Compound  Symmetry  Method  Result
LiBiIn₄S₈ (lithium bismuth indium sulfide)  R3m  r2SCAN shifted to the HSE06 gap  calculated onset energy in excess of the band gap E_g 1.27 eV; threshold energy for direct absorption of 10 per micrometer 2.91 eV; 589 nm absorption coefficient due to k-conserving transitions 1.4 per μm; theoretical maximum power conversion efficiency of a 0.5 μm thick solar cell from direct absorption 6.0 %
CaRh₃As₂ (calcium rhodium arsenide)  C2/m  r2SCAN  E_f -0.81 eV atom⁻¹
UCuGe (uranium copper germanide)  P6̄m2  r2SCAN  uranium 6d occupation number per atom 2.7; mean energy of the filled uranium 6d states measured from the Fermi level -2.68 eV; uranium 5f occupation number per atom 2.9; mean energy of the filled uranium 5f states measured from the Fermi level -0.58 eV; copper 3d occupation number per atom 9.6; mean energy of the filled copper 3d states measured from the Fermi level -3.53 eV
Rb₂Y₂Se₃S  P3m1  r2SCAN+rVV10  E above hull 6 meV atom⁻¹; cohesive energy E_c 4.76 eV atom⁻¹; ρ 4.38 g cm⁻³
Mg-Pd-Sn compound Mg₃Pd₄Sn₂  P3̄m1  r2SCAN  wavelength at the reflectance minimum 570 nm; reflectance R(λ_dip) 33 %
FrCeAuS₃ (francium cerium gold sulfide)  Cmcm  r2SCAN+rVV10  electron band mass 35.00 mₑ
Ti-Nb-In compound Ti₅NbIn₆  Immm  r2SCAN  Drude plasma frequency 2.62 eV; r.m.s. Fermi speed 3.13 ×10⁵ m/s; ρ_0 × λ 24.7 ×10⁻¹⁶ Ω m²; minimum plasma frequency 1.61 eV; maximum plasma energy ħω_p 3.32 eV; ρ_0λ along the best axis 15.7 ×10⁻¹⁶ Ω m²
YCu9Si2  I41/amd  r2SCAN  yttrium 4d occupation number per atom 2.2; mean energy of the filled yttrium 4d states measured from the Fermi level -2.47 eV; copper 3d occupation number per atom 9.7; mean energy of the filled copper 3d states measured from the Fermi level -3.33 eV; silicon 3p occupation number per atom 3.5; mean energy of the filled silicon 3p states measured from the Fermi level -4.16 eV